| compound | space group | case | theory | result |
|---|---|---|---|---|
| TaW3S8 | Pmm2 | neutral W vacancy (site 2 of 3), 24-atom cell | PBE+D3(BJ) | average nearest-neighbor outward relaxation at the defect site 0.022 Å; maximum host-atom displacement 0.086 Å |
| zirconium oxide ZrO2 | - | (010)-oriented slab, thickness ≈ 10 Å, Se substituted for the outermost O | HSE06@PBE | CBM depth below vacuum 3.9 eV |
| indium gallium arsenide In3Ga2As5 | Cm | Ga_In (q = 0) (site 2 of 3), supercell size: 30 atoms | HSE | theoretical largest spacing between adjacent energy levels near the Fermi level 0.411 eV; theoretical occupied-unoccupied gap 0.411 eV |
| iron nickel silicide FeNiSi4 | R-3m | (11-20) surface plane, d_slab = 7.6 Å | PET-OMat-S (machine-learned potential) | γ_surf 1.5 J/m2 |